Q: What does DFT-HSE06 give for the Al-on-Si substitutional center near the interface of SiO2 with the polar basal planes of 4H-SiC (z = 3.2 Å on the 4H-SiC side of interface 1 (Si-face (0001) 4H-SiC against SiO2), bonded to 4 C atoms) (remark: one site in one model; a charge may be bound only by the small cell; this method missed its lab check)?
A: The C-13 Fermi contact hyperfine constant A_iso of the most spin-polarized atom, charge state 0 is 14.1 MHz.